Calculated properties

formula  case  theory  remark  result
[Au(NH₂OH)(H₂O)]+ in aqueous media  linear, singlet, ligand bound by 1 amine N, protonated at O on N; ligand, in any protonation state: hydroxylamine  B3LYP-D4/C-PCM with no outer waters  -  O-H bond distance (most positive H) 0.975 Å; vibrational zero-point energy 180.8 kJ mol⁻¹; gold coordination number (CN) 2
[Cu(C₂HO₄)(H₂O)₂]⁰(aq)  roughly seesaw, singlet, ligand bound by 2 carboxyl O, protonated at carboxyl O; ligand, in any protonation state: oxalate  B3LYP-D4/C-PCM with no outer waters  -  O-H bond distance (most positive H) 0.971 Å; vibrational zero-point energy 222.8 kJ mol⁻¹; copper coordination number (CN) 4
aqueous [Ti(C6H4O2)2(H2O)2]  distorted octahedral, singlet, ligand bound by 4 phenolic O; ligand, in any protonation state: catecholate  B3LYP-D4/C-PCM with no outer waters  -  O-H bond distance (most positive H) 0.972 Å; vibrational zero-point energy 587.8 kJ mol⁻¹; titanium coordination number (CN) 6
[Ni(NH₂O)(H₂O)₅]+ in aqueous media  octahedral, triplet, ligand bound by 1 amine N; ligand, in any protonation state: hydroxylamine  B3LYP-D4/C-PCM with no outer waters  -  O-H bond distance (most positive H) 0.971 Å; vibrational zero-point energy 407.4 kJ mol⁻¹; nickel coordination number (CN) 6
[Al(C₇H₄O₃)(H₂O)₄]+ in aqueous media  octahedral, singlet, ligand bound by 1 carboxyl O and 1 phenolic O; ligand, in any protonation state: salicylate  B3LYP-D4/C-PCM with no outer waters  -  O-H bond distance (most positive H) 0.973 Å; vibrational zero-point energy 524.0 kJ mol⁻¹; aluminum coordination number (CN) 6
aqueous [Co(OH)4]²⁻  tetrahedral, quartet  B3LYP-D4/C-PCM with no outer waters  -  O-H bond distance (most positive H) 0.968 Å; vibrational zero-point energy 122.3 kJ mol⁻¹; harmonic wavenumber of the symmetric Co–ligand stretch 429 cm-1; cobalt coordination number (CN) 4
aqueous [RhCl4(H2O)2]⁻  octahedral, singlet  B3LYP-D4/C-PCM with no outer waters  -  O-H bond distance (most positive H) 0.973 Å; vibrational zero-point energy 144.7 kJ mol⁻¹; rhodium coordination number (CN) 6
aqueous [NiF₃(OH)(H₂O)₂]²⁻ ion  distorted octahedral, triplet  B3LYP-D4/C-PCM with no outer waters  a species may have a lower form  O-H bond distance (most positive H) 0.969 Å; vibrational zero-point energy 169.9 kJ mol⁻¹; nickel coordination number (CN) 6
[Ru(SO₄)(H₂O)₅]⁰(aq)  octahedral, singlet, ligand bound by 1 sulfuryl O; ligand, in any protonation state: sulfate  B3LYP-D4/C-PCM with no outer waters  a structure keeps a stray imaginary mode  O-H bond distance (most positive H) 0.972 Å; vibrational zero-point energy 379.5 kJ mol⁻¹; ruthenium coordination number (CN) 6
aqueous [Zn(C6H5O7)(H2O)3]⁻  octahedral, singlet, ligand bound by 1 alcohol OH and 2 carboxyl O, protonated at coordinated alcohol O; ligand, in any protonation state: citrate  B3LYP-D4/C-PCM with no outer waters  -  O-H bond distance (most positive H) 0.971 Å; vibrational zero-point energy 499.5 kJ mol⁻¹; zinc coordination number (CN) 6
aqueous [Ag(C2O4)(H2O)2]⁻  roughly tetrahedral, singlet, ligand bound by 2 carboxyl O; ligand, in any protonation state: oxalate  B3LYP-D4/C-PCM with no outer waters  -  O-H bond distance (most positive H) 0.971 Å; vibrational zero-point energy 186.4 kJ mol⁻¹; silver coordination number (CN) 4
[ReO₂F₂(OH)(H₂O)]⁰(aq)  six-coordinate, distorted octahedral, singlet spin state  B3LYP-D4/C-PCM with no outer waters  -  O-H bond distance (most positive H) 0.973 Å; vibrational zero-point energy 129.1 kJ mol⁻¹; rhenium coordination number (CN) 6
[Cd(C₅H₇O₂)(H₂O)₅]+ in aqueous media  pentagonal bipyramidal, singlet, ligand bound by 2 carbonyl O; ligand, in any protonation state: acetylacetonate  B3LYP-D4/C-PCM with no outer waters  -  O-H bond distance (most positive H) 0.971 Å; vibrational zero-point energy 606.9 kJ mol⁻¹; cadmium coordination number (CN) 7
aqueous [Cu(C6H12NO4)(H2O)]  roughly tetrahedral, singlet, ligand bound by 1 alcohol OH, 1 amine N and 1 carboxyl O, protonated at alcohol O and coordinated alcohol O; ligand, in any protonation state: bicinate  B3LYP-D4/C-PCM with no outer waters  -  O-H bond distance (most positive H) 0.970 Å; vibrational zero-point energy 569.9 kJ mol⁻¹; copper coordination number (CN) 4
aqueous species Ta(C₄H₃O₆)(OH)₃⁻  distorted octahedral, singlet, ligand bound by 1 alcohol O and 2 carboxyl O, protonated at alcohol O; ligand, in any protonation state: L-tartrate  B3LYP-D4/C-PCM with no outer waters  -  O-H bond distance (most positive H) 0.969 Å; vibrational zero-point energy 310.1 kJ mol⁻¹; tantalum coordination number (CN) 6
[Cu(C₆H₅N₃)(H₂O)₅]2+ (solvent: water)  octahedral, doublet, ligand bound by 1 ring N, protonated at ring N; ligand, in any protonation state: benzotriazole  B3LYP-D4/C-PCM with no outer waters  a structure keeps a stray imaginary mode  O-H bond distance (most positive H) 0.973 Å; vibrational zero-point energy 607.0 kJ mol⁻¹; copper coordination number (CN) 6
aqueous [CrF₃(OH)₂(H₂O)]²⁻ ion  octahedral structure, 2S + 1 = 4  B3LYP-D4/C-PCM with no outer waters  -  O-H bond distance (most positive H) 0.971 Å; vibrational zero-point energy 143.6 kJ mol⁻¹; chromium coordination number (CN) 6
aqueous [Mn(NH3)2(H2O)4]³⁺  octahedral, quintet  B3LYP-D4/C-PCM with no outer waters  -  O-H bond distance (most positive H) 0.975 Å; vibrational zero-point energy 465.9 kJ mol⁻¹; manganese coordination number (CN) 6
aqueous species MnF₃(H₂O)₃⁻  distorted octahedral, sextet  B3LYP-D4/C-PCM with no outer waters  -  O-H bond distance (most positive H) 0.970 Å; vibrational zero-point energy 198.0 kJ mol⁻¹; manganese coordination number (CN) 6
[Ru(C₂H₂N₃)(H₂O)₅]+ in aqueous media  octahedral, singlet, ligand bound by 1 ring N; ligand, in any protonation state: 1,2,4-triazole  B3LYP-D4/C-PCM with no outer waters  -  O-H bond distance (most positive H) 0.972 Å; vibrational zero-point energy 461.6 kJ mol⁻¹; ruthenium coordination number (CN) 6
[VO(C₃H₂O₄)(OH)(H₂O)₂]⁰(aq)  distorted octahedral, singlet, ligand bound by 2 carboxyl O; ligand, in any protonation state: malonate  B3LYP-D4/C-PCM with no outer waters  -  O-H bond distance (most positive H) 0.973 Å; vibrational zero-point energy 318.1 kJ mol⁻¹; vanadium coordination number (CN) 6
[Zn(NO₃)(H₂O)₅]+ in aqueous media  octahedral, singlet, ligand bound by 1 O; ligand, in any protonation state: nitrate  B3LYP-D4/C-PCM with no outer waters  -  O-H bond distance (most positive H) 0.971 Å; vibrational zero-point energy 364.2 kJ mol⁻¹; zinc coordination number (CN) 6
[Hg(C₂H₅NO₂)(OH)]+ in aqueous media  distorted T-shaped, singlet, ligand bound by 1 amine N and 1 carboxyl O, protonated at carboxyl O; ligand, in any protonation state: glycinate  B3LYP-D4/C-PCM with no outer waters  -  O-H bond distance (most positive H) 0.978 Å; vibrational zero-point energy 250.5 kJ mol⁻¹; mercury coordination number (CN) 3
[IrCl₂(H₂O)₄]+ in aqueous media  octahedral, S = 0  B3LYP-D4/C-PCM with no outer waters  -  O-H bond distance (most positive H) 0.975 Å; vibrational zero-point energy 280.0 kJ mol⁻¹; iridium coordination number (CN) 6
aqueous [La(C2H4O7P2)(H2O)5]⁻  distorted dodecahedral, singlet, ligand bound by 3 phosphoryl O, protonated at alcohol O; ligand, in any protonation state: 1-hydroxyethane-1,1-diphosphonate  B3LYP-D4/C-PCM with no outer waters  -  O-H bond distance (most positive H) 0.970 Å; vibrational zero-point energy 537.0 kJ mol⁻¹; lanthanum coordination number (CN) 8
[Ru(H₂NSO₃)(H₂O)₅]2+ (solvent: water)  octahedral, doublet, ligand bound by 1 amide N; ligand, in any protonation state: sulfamate  B3LYP-D4/C-PCM with no outer waters  -  O-H bond distance (most positive H) 0.975 Å; vibrational zero-point energy 454.2 kJ mol⁻¹; ruthenium coordination number (CN) 6
[TaCl₅(H₂O)]⁰(aq)  octahedral, S = 0  B3LYP-D4/C-PCM with no outer waters  -  O-H bond distance (most positive H) 0.974 Å; vibrational zero-point energy 79.9 kJ mol⁻¹; tantalum coordination number (CN) 6
[In(H₃SiO₄)(H₂O)₅]2+ (solvent: water)  octahedral, singlet, ligand bound by 1 O, protonated at O ×3; ligand, in any protonation state: silicate  B3LYP-D4/C-PCM with no outer waters  -  O-H bond distance (most positive H) 0.974 Å; vibrational zero-point energy 452.9 kJ mol⁻¹; indium coordination number (CN) 6
[Fe(HS)(H₂O)₅]2+ (solvent: water)  octahedral, sextet; ligand, in any protonation state: sulfide  B3LYP-D4/C-PCM with no outer waters  -  O-H bond distance (most positive H) 0.973 Å; vibrational zero-point energy 346.0 kJ mol⁻¹; iron coordination number (CN) 6
aqueous [Ni(NH2OH)3(H2O)3]²⁺  octahedral, triplet, ligand bound by 3 amine N, protonated at O on N ×3; ligand, in any protonation state: hydroxylamine  B3LYP-D4/C-PCM with no outer waters  -  O-H bond distance (most positive H) 0.971 Å; vibrational zero-point energy 535.3 kJ mol⁻¹; nickel coordination number (CN) 6
[Fe(C₃H₄N₂)(OH)(H₂O)₄]2+ (solvent: water)  octahedral, sextet, ligand bound by 1 ring N, protonated at ring N; ligand, in any protonation state: imidazole  B3LYP-D4/C-PCM with no outer waters  -  O-H bond distance (most positive H) 0.972 Å; vibrational zero-point energy 484.2 kJ mol⁻¹; iron coordination number (CN) 6
aqueous [Mn(C2H6O7P2)(H2O)4]  octahedral, sextet, ligand bound by 2 phosphoryl O, protonated at alcohol O and phosphoryl O ×2; ligand, in any protonation state: 1-hydroxyethane-1,1-diphosphonate  B3LYP-D4/C-PCM with no outer waters  -  O-H bond distance (most positive H) 0.973 Å; vibrational zero-point energy 536.6 kJ mol⁻¹; manganese coordination number (CN) 6